Calculated properties

Crystal  Theory  Remark  Result
glassy germanium-antimony-tellurium (23 at.% Ge, 37 at.% Sb and 40 at.% Te)  r²SCAN+rVV10  a learned potential made the glass  harmonic vibrational heat capacity per unit mass at 500 K 0.219 J g⁻¹ K⁻¹; harmonic vibrational heat capacity per unit mass at 600 K 0.220 J g⁻¹ K⁻¹
glassy silicon-tellurium-sulfur (46 at.% Si, 14 at.% Te and 40 at.% S)  r²SCAN+rVV10  a learned potential made the glass  harmonic vibrational heat capacity per unit mass at 500 K 0.534 J g⁻¹ K⁻¹; harmonic vibrational heat capacity per unit mass at 600 K 0.545 J g⁻¹ K⁻¹
glassy Hf₂₀.₈Lu₁₅.₈Al₅O₂₉.₂N₂₉.₂  r²SCAN+rVV10  a learned potential made the glass  harmonic vibrational heat capacity per unit mass at 500 K 0.297 J g⁻¹ K⁻¹; harmonic vibrational heat capacity per unit mass at 600 K 0.307 J g⁻¹ K⁻¹
amorphous C56Si44 at 2.537 g/cm³  r²SCAN+rVV10  a learned potential made the glass; the glass is under strong stress  harmonic vibrational heat capacity per unit mass at 500 K 1.05 J g⁻¹ K⁻¹; harmonic vibrational heat capacity per unit mass at 600 K 1.11 J g⁻¹ K⁻¹
melt-quenched amorphous iron-zirconium-nickel-boron (69 at.% Fe, 13 at.% Zr, 11 at.% Ni and 7 at.% B)  r2SCAN  a learned potential made the glass  harmonic vibrational heat capacity per unit mass at 500 K 0.415 J g⁻¹ K⁻¹; harmonic vibrational heat capacity per unit mass at 600 K 0.419 J g⁻¹ K⁻¹
glassy Al₂₂.₄Si₁₂.₂La₆.₁O₄₃.₉N₁₅.₄  r²SCAN+rVV10  a learned potential made the glass  harmonic vibrational heat capacity per unit mass at 100 K 0.201 J g⁻¹ K⁻¹; harmonic vibrational heat capacity per unit mass at 150 K 0.324 J g⁻¹ K⁻¹; harmonic vibrational heat capacity per unit mass at 200 K 0.431 J g⁻¹ K⁻¹; harmonic vibrational heat capacity per unit mass at 250 K 0.520 J g⁻¹ K⁻¹; harmonic vibrational heat capacity per unit mass at room temperature 0.592 J g⁻¹ K⁻¹; harmonic vibrational heat capacity per unit mass at 400 K 0.694 J g⁻¹ K⁻¹
glassy germanium-arsenic-tellurium (10 at.% Ge, 13 at.% As and 77 at.% Te)  r²SCAN+rVV10  a learned potential made the glass  harmonic vibrational heat capacity per unit mass at 500 K 0.214 J g⁻¹ K⁻¹; harmonic vibrational heat capacity per unit mass at 600 K 0.215 J g⁻¹ K⁻¹
amorphous Si68B32 oxide  r²SCAN+rVV10  a learned potential made the glass  harmonic vibrational heat capacity per unit mass at 100 K 0.279 J g⁻¹ K⁻¹; harmonic vibrational heat capacity per unit mass at 150 K 0.429 J g⁻¹ K⁻¹; harmonic vibrational heat capacity per unit mass at 200 K 0.558 J g⁻¹ K⁻¹; harmonic vibrational heat capacity per unit mass at 250 K 0.670 J g⁻¹ K⁻¹; harmonic vibrational heat capacity per unit mass at room temperature 0.767 J g⁻¹ K⁻¹; harmonic vibrational heat capacity per unit mass at 400 K 0.920 J g⁻¹ K⁻¹
glassy C:H (49 at.% H, 2.213 g/cm3)  r²SCAN+rVV10  a learned potential made the glass; the glass is under strong stress  harmonic vibrational heat capacity per unit mass at 500 K 1.69 J g⁻¹ K⁻¹; harmonic vibrational heat capacity per unit mass at 600 K 1.99 J g⁻¹ K⁻¹
glassy Si₀.₁₄₆C₀.₈₅₄:H (11 at.% H, 2.265 g/cm3)  r²SCAN+rVV10  a learned potential made the glass  harmonic vibrational heat capacity per unit mass at 100 K 0.169 J g⁻¹ K⁻¹; harmonic vibrational heat capacity per unit mass at 150 K 0.331 J g⁻¹ K⁻¹; harmonic vibrational heat capacity per unit mass at 200 K 0.498 J g⁻¹ K⁻¹; harmonic vibrational heat capacity per unit mass at 250 K 0.657 J g⁻¹ K⁻¹; harmonic vibrational heat capacity per unit mass at room temperature 0.803 J g⁻¹ K⁻¹; harmonic vibrational heat capacity per unit mass at 400 K 1.05 J g⁻¹ K⁻¹
glassy Al-Ti-Hf-O (cation ratio Al:Ti:Hf = 43:36:21)  r²SCAN+rVV10  a learned potential made the glass  harmonic vibrational heat capacity per unit mass at 100 K 0.169 J g⁻¹ K⁻¹; harmonic vibrational heat capacity per unit mass at 150 K 0.282 J g⁻¹ K⁻¹; harmonic vibrational heat capacity per unit mass at 200 K 0.378 J g⁻¹ K⁻¹; harmonic vibrational heat capacity per unit mass at 250 K 0.453 J g⁻¹ K⁻¹; harmonic vibrational heat capacity per unit mass at room temperature 0.510 J g⁻¹ K⁻¹; harmonic vibrational heat capacity per unit mass at 400 K 0.586 J g⁻¹ K⁻¹
glassy Si-Y-B-O (cation ratio Si:Y:B = 55:40:5)  r²SCAN+rVV10  a learned potential made the glass  harmonic vibrational heat capacity per unit mass at 500 K 0.715 J g⁻¹ K⁻¹; harmonic vibrational heat capacity per unit mass at 600 K 0.753 J g⁻¹ K⁻¹
melt-quenched amorphous iron-silicon-boron (62 at.% Fe, 10 at.% Si and 28 at.% B)  r2SCAN  a learned potential made the glass  harmonic vibrational heat capacity per unit mass at 100 K 0.229 J g⁻¹ K⁻¹; harmonic vibrational heat capacity per unit mass at 150 K 0.345 J g⁻¹ K⁻¹; harmonic vibrational heat capacity per unit mass at 200 K 0.421 J g⁻¹ K⁻¹; harmonic vibrational heat capacity per unit mass at 250 K 0.472 J g⁻¹ K⁻¹; harmonic vibrational heat capacity per unit mass at room temperature 0.507 J g⁻¹ K⁻¹; harmonic vibrational heat capacity per unit mass at 400 K 0.548 J g⁻¹ K⁻¹
glassy La-Hf-Sr-O (cation ratio La:Hf:Sr = 44:28:28)  r²SCAN+rVV10  a learned potential made the glass  harmonic vibrational heat capacity per unit mass at 100 K 0.165 J g⁻¹ K⁻¹; harmonic vibrational heat capacity per unit mass at 150 K 0.230 J g⁻¹ K⁻¹; harmonic vibrational heat capacity per unit mass at 200 K 0.275 J g⁻¹ K⁻¹; harmonic vibrational heat capacity per unit mass at 250 K 0.305 J g⁻¹ K⁻¹; harmonic vibrational heat capacity per unit mass at room temperature 0.326 J g⁻¹ K⁻¹; harmonic vibrational heat capacity per unit mass at 400 K 0.350 J g⁻¹ K⁻¹
melt-quenched amorphous cobalt-zirconium-iron (74 at.% Co, 14 at.% Zr and 12 at.% Fe)  r2SCAN  a learned potential made the glass; some cells are partly ordered  harmonic vibrational heat capacity per unit mass at 100 K 0.228 J g⁻¹ K⁻¹; harmonic vibrational heat capacity per unit mass at 150 K 0.301 J g⁻¹ K⁻¹; harmonic vibrational heat capacity per unit mass at 200 K 0.337 J g⁻¹ K⁻¹; harmonic vibrational heat capacity per unit mass at 250 K 0.356 J g⁻¹ K⁻¹; harmonic vibrational heat capacity per unit mass at room temperature 0.367 J g⁻¹ K⁻¹; harmonic vibrational heat capacity per unit mass at 400 K 0.379 J g⁻¹ K⁻¹
amorphous Co65Ni20P15  r2SCAN  a learned potential made the glass; some cells are partly ordered  harmonic vibrational heat capacity per unit mass at 100 K 0.240 J g⁻¹ K⁻¹; harmonic vibrational heat capacity per unit mass at 150 K 0.326 J g⁻¹ K⁻¹; harmonic vibrational heat capacity per unit mass at 200 K 0.372 J g⁻¹ K⁻¹; harmonic vibrational heat capacity per unit mass at 250 K 0.399 J g⁻¹ K⁻¹; harmonic vibrational heat capacity per unit mass at room temperature 0.415 J g⁻¹ K⁻¹; harmonic vibrational heat capacity per unit mass at 400 K 0.432 J g⁻¹ K⁻¹
amorphous Ge15Se67Te18  r²SCAN+rVV10  a learned potential made the glass  harmonic vibrational heat capacity per unit mass at 500 K 0.282 J g⁻¹ K⁻¹; harmonic vibrational heat capacity per unit mass at 600 K 0.284 J g⁻¹ K⁻¹
amorphous Si64Mg27Ca9 oxynitride with 23% N  r²SCAN+rVV10  a learned potential made the glass  harmonic vibrational heat capacity per unit mass at 500 K 0.979 J g⁻¹ K⁻¹; harmonic vibrational heat capacity per unit mass at 600 K 1.04 J g⁻¹ K⁻¹
glassy La-Te-O (cation ratio La:Te = 45:55)  r²SCAN+rVV10  a learned potential made the glass  harmonic vibrational heat capacity per unit mass at 500 K 0.393 J g⁻¹ K⁻¹; harmonic vibrational heat capacity per unit mass at 600 K 0.404 J g⁻¹ K⁻¹
glassy Al-Ba-Si-Zr-O (cation ratio Al:Ba:Si:Zr = 54:25:16:5)  r²SCAN+rVV10  a learned potential made the glass  harmonic vibrational heat capacity per unit mass at 500 K 0.642 J g⁻¹ K⁻¹; harmonic vibrational heat capacity per unit mass at 600 K 0.672 J g⁻¹ K⁻¹
amorphous Hf54Ta25La21 oxide  r²SCAN+rVV10  a learned potential made the glass  harmonic vibrational heat capacity per unit mass at 500 K 0.332 J g⁻¹ K⁻¹; harmonic vibrational heat capacity per unit mass at 600 K 0.343 J g⁻¹ K⁻¹
glassy boron-nitrogen (69 at.% B and 31 at.% N, 2.935 g/cm3)  r²SCAN+rVV10  a learned potential made the glass  harmonic vibrational heat capacity per unit mass at 100 K 0.100 J g⁻¹ K⁻¹; harmonic vibrational heat capacity per unit mass at 150 K 0.267 J g⁻¹ K⁻¹; harmonic vibrational heat capacity per unit mass at 200 K 0.475 J g⁻¹ K⁻¹; harmonic vibrational heat capacity per unit mass at 250 K 0.690 J g⁻¹ K⁻¹; harmonic vibrational heat capacity per unit mass at room temperature 0.890 J g⁻¹ K⁻¹; harmonic vibrational heat capacity per unit mass at 400 K 1.22 J g⁻¹ K⁻¹
glassy Hf-Al-O (cation ratio Hf:Al = 64:36)  r²SCAN+rVV10  a learned potential made the glass  harmonic vibrational heat capacity per unit mass at 100 K 0.127 J g⁻¹ K⁻¹; harmonic vibrational heat capacity per unit mass at 150 K 0.196 J g⁻¹ K⁻¹; harmonic vibrational heat capacity per unit mass at 200 K 0.253 J g⁻¹ K⁻¹; harmonic vibrational heat capacity per unit mass at 250 K 0.297 J g⁻¹ K⁻¹; harmonic vibrational heat capacity per unit mass at room temperature 0.331 J g⁻¹ K⁻¹; harmonic vibrational heat capacity per unit mass at 400 K 0.375 J g⁻¹ K⁻¹
amorphous Ge44As8Se31Te17  r²SCAN+rVV10  a learned potential made the glass  harmonic vibrational heat capacity per unit mass at 500 K 0.292 J g⁻¹ K⁻¹; harmonic vibrational heat capacity per unit mass at 600 K 0.293 J g⁻¹ K⁻¹